Simulation summary

| Crystal | Case | Method | Remark | Result |
|---|---|---|---|---|
| SiH2I2_ads → SiHI2_ads + H_ads on silicon-terminated NbSi2(10-12) | - | optB88-vdW//rev-vdW-DF2 | not checked against measurements; an adsorbate has partly split | ΔE_rxn (species adsorbed separately) -0.18 eV |
| the reaction CH2CCH* → CH2C* + CH* on Ru(0001) | - | r2SCAN+rVV10//rev-vdW-DF2 | not checked against measurements | ΔE_rxn (species adsorbed separately) -0.60 eV |
| Cu(111) (clean surface) | reaction Zr(NMe2)4 → Zr(NMe2)3* + NMe2* (Zr(NMe2)4 = tetrakis(dimethylamido)zirconium) at a full inhibitor layer of acetic acid (bound by AcOH → C2H3O2* + ½ H2; 6.7 per nm²), 1.48 nm² cell | r2SCAN+rVV10 | not checked against measurements; a surface atom is drawn up, over an unknown barrier; the inhibitors move aside, over an unknown barrier | final-state energy with products adsorbed, relative to reactants at infinite separation 0.40 eV |
| elementary step SiCl2F* → SiCl2* + F* on the Ru/Si-terminated (110) surface of RuSi in the CsCl structure type | - | rev-vdW-DF2 | not checked against measurements | ΔE_rxn (species adsorbed separately) 0.71 eV |
| clean m-ZrO2(-111) | etch step *Zr + *OH + HCl(g) → *Zr-Cl + H2O(g) (HCl turning OH into H2O; once the site has reacted with 1 HCl), 1.33 nm² cell | ωB97M-V//r2SCAN+rVV10 | not checked against measurements; other bonds change too | ΔE (separated reactants → separated products) -0.32 eV; energy of the separated products relative to the separated reactants, at the most favourable site found -0.39 eV; E_des of the gaseous product 0.55 eV |
| otherwise clean Si(001)-2×1, with one Ge atom just under the site | reaction PH2* → PH* + H* (decomposition of an adsorbed fragment; the group's H moves to a surface Si atom that is two bonds from its site, and its P atom bonds to a surface Si atom that is bonded to its site) at the two atoms of one dimer (Si-PH2 and Si-H), 2.36 nm² cell | HSE06-D3(BJ)//r2SCAN+rVV10 | not checked against measurements; a bare dimer is flat rather than buckled in some state | energy change of the reaction -0.07 eV; ΔE to the best-site product found -0.61 eV |
| the reaction Co(acac)2* → Co(CH3C(O)CHC(CH2)O)(acac)* + H* on Co(0001) | acac: acetylacetonate | r2SCAN+rVV10//rev-vdW-DF2 | this method puts whole depositions too far uphill; its magnetic state may differ from rev-vdW-DF2's; may be bound too weakly, as this method favours another spin | ΔE_rxn (species adsorbed separately) -0.37 eV |
| dissociation of adsorbed CH3F into CH3* and F* on Si-terminated C54 TiSi2(111) | - | r2SCAN+rVV10//rev-vdW-DF2 | not checked against measurements | ΔE_rxn (species adsorbed separately) -1.91 eV |
| reaction H2O* + O* → 2 OH* on Sc/Si-terminated ScSi(010) (axes c < a < b) | - | r2SCAN+rVV10//rev-vdW-DF2 | not checked against measurements; the program warned about an electronic state | ΔE_rxn (species adsorbed separately) -1.31 eV |
| bare TiN(100) | reaction MoCl5 → MoCl4* + Cl* at a full inhibitor layer of benzotriazole (bound by benzotriazole → C6H4N3* + ½ H2; 5.0 per nm²), less one molecule per cell,, 1.78 nm² cell | rev-vdW-DF2//r2SCAN+rVV10 | not checked against measurements | final-state energy with products adsorbed, relative to reactants at infinite separation -0.74 eV |
| amorphous SiO2 with Si-bound CH3 groups at an areal density of 4.1 nm⁻² | reaction SiMe3(NMe2) → SiMe3* + NMe2* (opening one of the surface's Si-O bonds; SiMe3(NMe2) = (dimethylamino)trimethylsilane), 1.45 nm² cell | r2SCAN+rVV10 | not checked against measurements; may include the release of crowding strain; one patch of a glass that a learned potential made; the slab may have a lower form | final-state energy with products adsorbed, relative to reactants at infinite separation 0.86 eV |
| *MoOF → *MoF + *O over Mo(111) | - | RPBE//rev-vdW-DF2 | this method puts whole depositions too far uphill | ΔE_rxn (species adsorbed separately) 0.24 eV |